First-principles data

optB88-vdW//rev-vdW-DF2 predicts that CH<sub>3</sub>CCHC(CH<sub>2</sub>)O* → CH<sub>3</sub>CCHCCH<sub>2</sub>* + O* on the Al-terminated θ-CuAl<sub>2</sub>(001) surface (remark: the same calculation in rev-vdW-DF2 missed its lab check) has an activation energy (E<sub>a</sub>) relative to the adsorbed reactant state of 0.83 eV.
PBE0-D3(BJ)//ωB97X-D3(BJ) gives the dipolar dissociation (DD) channel e⁻ + Al(NCO)<sub>2</sub> → [NCO]⁻ + [Al(NCO)]⁺ + e⁻ (gas phase) (remark: not checked against measurements) a thermochemical threshold E<sub>th</sub>(0 K) of 8.93 eV.
r²SCAN predicts that Nb-doped Σ11 (113)[1-10] symmetric tilt grain boundary in bcc Mo (one solute atom per 0.99 nm²) (remark: not checked against measurements) has a solute segregation energy at the as-cleaved fracture surface, no redistribution to more stable sites, relative to a substitutional site in bulk Mo (negative means attraction to the surface) of -0.09 eV.
LAK + Landauer transport predicts that interstitially dissolved carbon at the asymmetric 70° boundary between (10 -6 -4 1) and (8 -6 -2 -9) facing planes in hcp ruthenium (site ranked 39 of 94 from the most stable by a learned potential, 0.99 solute atoms per nm²) (remark: the same calculation in r2SCAN missed its lab check on pure metals' clean boundaries) has an excess specific resistance relative to the clean boundary of 0.055 fΩ m², a resistance–area product (RA) of 0.820 fΩ m², a mean electron reflectivity seen from the (10 -6 -4 1) grain of 53.7 %, a mean electron reflectivity seen from the (8 -6 -2 -9) grain of 59.2 % and a specific Landauer conductance (per unit area) of 0.6882 ×10¹⁵ S/m².
RPBE//rev-vdW-DF2 gives adsorbed SiH<sub>2</sub>CH<sub>3</sub> on the Si termination of C49-TiSi<sub>2</sub>(021) (indexed with a < c < b) (remark: the same calculation in rev-vdW-DF2 missed its lab check) an energy of formation from CH<sub>4</sub>(g), SiH<sub>4</sub>(g) and H<sub>2</sub>(g) of -0.11 eV.
RPBE predicts that cubic magnesium monoxide (MgO) (Fm-3m) (in shear on (110) along [001], other stresses relaxed) (remark: not checked against measurements; in r2SCAN an instability sets in before the peak) has an engineering shear strain at peak shear stress of 31.5 %.
r2SCAN+rVV10 gives the reaction Si-O + H2O → Si-OH + H-O of one molecule with one Si-O bond in amorphous Si4O5N2 (at one 1.65 Å bond picked for a low transition state, with the attacked Si bonded to 2 O and 2 N, and the leaving O to 2 Si at an angle of 91° to the bond) (remark: this method missed its lab check on reaction energies; a learned potential made the glass) a change in Gibbs free energy on reaction at 1 bar per gaseous species and 25 °C of -0.65 eV, a change in Gibbs free energy on reaction at 1 bar per gaseous species and 400 °C of -0.02 eV and a change in Gibbs free energy on reaction at 1 bar per gaseous species and 900 °C of 0.76 eV.
PBEsol predicts that w-GaN:Y with Y at 16.7% of cation sites ((0001) film at 0% biaxial strain, one quasi-random Ga40Y8N48 cell) (remark: not checked against measurements) has a static k value perpendicular to the c-axis at fixed strain of 11.22 and a static k value along c at fixed strain of 13.28.
r²SCAN gives O_i in a-In-Ga-Zn-O (In:Ga:Zn = 3:1:1) (charge -2, as an oxide ion, with O bonded to Ga at 1.87 Å, Zn at 1.96 Å, In at 2.20 Å, In at 2.26 Å) (remark: a learned potential made the glass) a highest harmonic wavenumber of the defect with the host atoms frozen of 613 cm-1 and a net atomic charge of that O from Bader analysis of -1.30 e.
HSE06 predicts that Pca2₁ Hf<sub>0.5</sub>Zr<sub>0.5</sub>O<sub>2</sub> with 3.12% Pb on cation sites, compensated by vacancies on 1.56% of O sites (stress-free, one quasi-random Zr16Hf15PbO63 cell, single domain, axis 1 the long one and 3 along the polarization as counted from fluorite) (remark: not checked against measurements) has a stress-form piezoelectric constant (e33) of -1.24 C/m2, a stress-form piezoelectric constant (e31) of -1.92 C/m2, a stress-form piezoelectric constant (e32) of -1.66 C/m2, a stress-form piezoelectric constant (e15) of -0.32 C/m2 and a stress-form piezoelectric constant (e24) of 0.57 C/m2.
PBEsol predicts that the band of the skeletal bend at N bonded to two C and Hf (mixed with the skeletal bend at Hf bonded to four N and Si; one mode per cell) at the reacting site after the step Hf(NEtMe)4 → Hf(NEtMe)3* + NEtMe* on clean β-Si<sub>3</sub>N<sub>4</sub>(0001) surface (1.5 nm² cell) (remark: not checked against measurements; the product may have lower forms; rough, from few k-points) has an I<sub>IR</sub> per cell (in-plane, x + y) of 15 km/mol.
HSE06 gives the point defect Y<sub>Si</sub> in 4H-carborundum (in its lowest form at each charge) (remark: the spin is unsure; not checked against measurements) a lowest principal value of the elastic dipole tensor for q = +1, E<sub>F</sub> = E<sub>VBM</sub> (positive = expansive) of 13.0 eV, a median eigenvalue of P<sub>ij</sub> for q = +1 and E<sub>F</sub> = E<sub>v</sub> (positive = lattice expansion) of 22.3 eV and a maximum eigenvalue of the elastic dipole tensor P<sub>ij</sub> for q = +1 and E<sub>F</sub> = E<sub>VBM</sub> (positive = expansive) of 23.1 eV.
r2SCAN+rVV10 predicts that a top Sn atom (originally bonded to 5 O) carrying 3 acac (the surface has 3 H on its O atoms) on bare (110) surface of rutile SnO<sub>2</sub> (1.29 nm² cell) (remark: a state may be metastable; crowded by its periodic images; sensitive to the slab's thickness) has a Sn Bader charge of 2.66 e, a total ligand charge from Bader analysis of -2.02 e, a displacement of the Sn atom away from the surface of 1.98 Å, a shortest bond distance from the Sn atom to the surface of 2.05 Å and a number of remaining Sn–surface bonds of 3.
rev-vdW-DF2//r2SCAN+rVV10 predicts that MoO2Cl2 adsorbed on a full inhibitor layer of aniline (bound by aniline + OH* → C6H6N* + H2O; 2.7 per nm²) on amorphous TiO2 with 4.1 OH per nm² (1.46 nm² cell) (remark: not checked against measurements; one patch of a glass that a learned potential made) has a ΔE<sub>ads</sub> for the molecularly adsorbed state (negative = stable) of -1.19 eV.
r²SCAN gives wurtzite AlN with Mg on 16.7% of the cation sites and Ge on 16.7% of the cation sites (stress-free, one quasi-random Al32Mg8Ge8N48 cell, single domain) (remark: not checked against measurements) a stress-form piezoelectric constant (e33) of 1.28 C/m2, a stress-form piezoelectric constant (e31) of -0.54 C/m2, a stress-form piezoelectric constant (e15) of -0.31 C/m2 and an e<sub>31</sub>,f of -0.90 C/m2.
HISS + transition-state theory with a kT/h prefactor predicts that a silicon dangling bond with two silicon back bonds and one oxygen back bond near the interface of lanthanum-doped HfO<sub>2</sub> on SiO<sub>2</sub>/Si(001) (0.4 Å into the Si from interface 4, the lower (001) face of Si against SiO2, total charge 0, reaction: Si• + H2 → Si-H + H) (remark: one path at one site in one model; the released atom ends up bonded, not free; the same calculation in HSE06 missed its lab check) has a log10(k<sub>f</sub>/s⁻¹) with zero-point energy correction at 125 °C of 1.1, a log10(k<sub>f</sub>/s⁻¹) with zero-point energy correction at 400 °C of 6.2, a log10(k<sub>reverse</sub> [s⁻¹]) at 125 °C, incl. ZPE of -6.2 and a log10(k<sub>reverse</sub> [s⁻¹]) at 400 °C, incl. ZPE of 1.8.
r2SCAN-D4/SMD//B3LYP-D4 predicts that the reaction of the F⁻ anion with Si(NH<sub>2</sub>)<sub>3</sub>–NHSi(CH<sub>3</sub>)<sub>3</sub> (model compound for SiCN) that cleaves the Si–N linkage in water (3 further explicit waters, etchant at 1 mol/L, associative path) (remark: this method missed its lab check) has a ΔG of the reactant complex vs. separated reactants (25 °C) of 20.4 kJ mol⁻¹, a G(TS1) − G(separated reactants) for Si–F formation at 25 °C of 66.0 kJ mol⁻¹, a ΔG(INT1, adduct) at 25 °C relative to separated reactants of 43.6 kJ mol⁻¹, a Gibbs free energy of the second transition state (H transfer) relative to the separated reactants at 25 °C of 63.5 kJ mol⁻¹, a relative free energy at 25 °C of the adduct formed as the second intermediate, with the sum of the isolated reactants set to zero of 59.1 kJ mol⁻¹ and a Gibbs free energy of TS3 (Si-N bond cleavage) relative to the separated reactants at 25 °C of 71.0 kJ mol⁻¹.
a collision-limit estimate on ωB97M-V//PBE0-D3(BJ) with Lindemann falloff predicts that the gas-phase reaction Ir(EtCp)(cod) → Ir(cod) + EtCp (cod: 1,5-cyclooctadiene) (remark: not checked against measurements) has a decadic logarithm of the maximum rate coefficient in s⁻¹ at 300 °C in 100 Pa of N<sub>2</sub> of -22.4.
r²SCAN predicts that O interstitial in amorphous In-Zn-O (In:Zn = 1:5) (charge 0, as a peroxide ion, with O bonded to In at 2.19 Å, Zn at 2.32 Å, and O bonded to Zn at 1.99 Å, Zn at 2.02 Å, In at 2.34 Å) (remark: a learned potential made the glass; the holes would rather be in the valence band) has an O–O bond length of 1.507 Å, a highest harmonic wavenumber of the defect with the host atoms frozen of 800 cm-1 and a mean q<sub>Bader</sub> of that O of -0.71 e.
rev-vdW-DF2//r2SCAN+rVV10 gives BCl<sub>3</sub> precursor or reactant on a fluorinated hexagonal wurtzite ZnO(10-10) surface with 11.9 fluorine atoms per nm² (coverage 0.75 per nm², intact) (remark: not checked against measurements; the surface is metastable, as it has a lower form; at best metastable, as a reacted form is lower in r2SCAN+rVV10; a bond of the surface opens) an adsorption energy E<sub>ads</sub> (negative = exothermic) of -0.81 eV.
HSE06-D3(BJ)//r2SCAN+rVV10 with a CCSD(T) cluster correction predicts that the reaction O-SiHMe2* + H → O-SiHMe(CH2)* + H2 (hydrogen abstraction by a radical; following O-H* + SiH2Me2 → O-SiHMe2* + H2; the grafted Si is bonded to one O of the surface) on α-cristobalite SiO2(101) with 4.9 single silanols per nm² (1.63 nm² cell) (remark: not checked against measurements) has an overall reaction energy ΔE (isolated reactants → isolated products) of -0.07 eV, a ΔE (separated reactants → adsorbed products, before desorption) of -0.09 eV and a ΔE for desorption of the volatile product of 0.02 eV.
r2SCAN + Landauer transport predicts that C solute at the fcc Rh Σ3 (112)[1-10] STGB (interstitial, 5.65 solute atoms per nm²) (remark: this method missed its lab check on pure metals' clean boundaries; the solute changed the boundary's structure; the functionals differ widely on the added resistance; may not be converged) has an excess specific resistance relative to the clean boundary of 0.036 fΩ m², a resistance–area product (RA) of 0.404 fΩ m², a mean reflection coefficient for electrons of 48.3 % and a specific Landauer conductance (per unit area) of 1.196 ×10¹⁵ S/m².
r2SCAN with half a core hole gives an O atom (neighbours Ga at 1.81 Å (which has 4 O), In at 2.04 Å (4 O), Zn at 2.40 Å (5 O); 3.43 Å from the defect) at an O vacancy (charge 0; the missing O was bonded to 1 In and 2 Zn; nearest metals In at 2.0 Å, Zn at 2.2 Å, Zn at 2.6 Å, Ga at 3.1 Å and Ga at 3.3 Å) in amorphous InGaZnO4 of low density (4.75 g/cm³) (1 eV broadening, energy scale calibrated to ZnO's measured peak) (remark: such values missed their lab check; a learned potential made the glass; includes a lasting rearrangement of the glass) an onset energy of the oxygen K-edge NEXAFS spectrum at the 0.25 Mb level of 530.88 eV, a normalized first moment of the O K-edge XAS spectrum over 528–548 eV of 538.31 eV, an energy position of peak 1 of 2 in the O K-edge X-ray absorption near-edge structure of 532.5 eV and an energy of the 2nd of 2 peaks in the O K-edge XANES of 535.5 eV.
B2GP-PLYP-D3(BJ)//ωB97X-D3(BJ) gives the dissociative attachment process e + MoOCl<sub>4</sub> → Cl⁻ + MoOCl<sub>3</sub> in the gas phase (remark: not checked against measurements) a thermochemical threshold E<sub>th</sub>(0 K) of -1.30 eV.
LAK predicts that interstitial fluorine in a monoclinic ZrO<sub>2</sub>(010) stack between TiN(001) electrodes (1.9 Å from the electrode's outer plane at interface 1, 9.2×10¹³ per cm²) (remark: one site in one model; the defect moves or rebonds away from this site) has a Bader electrons gained by the electrode from the defect of -0.42 and a Bader charge on F of -0.81 e.
harmonic transition-state theory on r2SCAN+rVV10//rev-vdW-DF2 gives the reaction HCOO* → HCO* + O* on Cu(111) (remark: the same calculation in rev-vdW-DF2 missed its lab check on barriers) a lg(k<sub>fwd</sub>/s⁻¹) at 200 °C of -7.4, a lg(k<sub>fwd</sub>/s⁻¹) at 300 °C of -4.0, a lg(k<sub>fwd</sub>/s⁻¹) at 400 °C of -1.5 and a log10 k<sub>b</sub> (s⁻¹ per site, unit coverages) at 300 °C of 10.2.
CCSD(T)//ωB97X-D3(BJ) gives the gas-phase dissociative electron attachment e⁻ + MgCpBr → MgBr + Cp⁻ (remark: not checked against measurements) a thermochemical threshold E<sub>th</sub>(0 K) of 1.85 eV.
PBEsol gives HfO<sub>2</sub> in the tetragonal P42/nmc structure with Ta replacing 3.12% of the cations and N replacing 1.56% of the anions (stress-free, one quasi-random Hf31TaO63N cell) (remark: not checked against measurements; the tetragonal cell is distorted, and is tetragonal only on average; the cell is held, and may deform if free) an ε<sub>∞</sub> (mean) of 5.17.
ωB97X-D3(BJ) gives gaseous MnOBr2 (name: dibromooxomanganese) an ω<sub>harm</sub> (mode 1 of 6, numbered by increasing wavenumber) of 75 cm-1, an ω<sub>harm</sub> (mode 2 of 6, numbered by increasing wavenumber) of 102 cm-1, an ω<sub>harm</sub> (mode 3 of 6, numbered by increasing wavenumber) of 195 cm-1, an ω<sub>harm</sub> (mode 4 of 6, numbered by increasing wavenumber) of 278 cm-1, an ω<sub>harm</sub> (mode 5 of 6, numbered by increasing wavenumber) of 417 cm-1 and an ω<sub>harm</sub> (mode 6 of 6, numbered by increasing wavenumber) of 956 cm-1.
ωB97M-V//ωB97X-D3(BJ) gives the gas-phase dissociative electron attachment e⁻ + SeMe(NCO) → SeMe⁻ + NCO (remark: not checked against measurements) a thermochemical threshold E<sub>th</sub>(0 K) of 0.90 eV.
scalar-relativistic r2SCAN gives an isolated pair of neutral N and Cr atoms (lowest electronic state found, spin-unrestricted) a number of unpaired electrons (n<sub>α</sub> − n<sub>β</sub>) at r = 0.8 Å of 3, a number of unpaired electrons (n<sub>α</sub> − n<sub>β</sub>) at r = 0.9 Å of 3, a number of unpaired electrons (n<sub>α</sub> − n<sub>β</sub>) at r = 1 Å of 3, a number of unpaired electrons (n<sub>α</sub> − n<sub>β</sub>) at r = 1.1 Å of 3, a number of unpaired electrons (n<sub>α</sub> − n<sub>β</sub>) at r = 1.2 Å of 3 and a number of unpaired electrons (n<sub>α</sub> − n<sub>β</sub>) at r = 1.3 Å of 3.
TASK on r2SCAN geometries predicts that InAs (F-43m) with Cd on 1.56% of the In sites (2.8×10²⁰ cm⁻³) (periodic array of neutral dopants, at the undoped r2SCAN+rVV10 lattice, no spin-orbit coupling) (remark: the same calculation in HSE06 missed its lab check) has a shift of the absorption edge to higher energy of 0.231 eV, a hole effective mass from the plasma frequency of 0.464 m₀ and a plasma energy E<sub>p</sub> without background dielectric screening of 0.908 eV.